DFT results

Q: What does hybrid DFT (HSE06) give for Zn-on-Al substitutional defect near the amorphous Al2O3/amorphous InGaZn4O7 heterointerface (0.9 Å into the amorphous Al2O3 from interface 1, at a site bonded to 4 O, Fermi level at the VBM of amorphous InGaZn4O7, against hcp Zn and fcc Al) (remark: one site in one model; a hybrid's energy for a metal is a doubtful reference; not checked against measurements)?
A: The defect formation energy E_f for q = 0 is 6.04 eV and the defect formation energy E_f for q = -1 is 6.67 eV.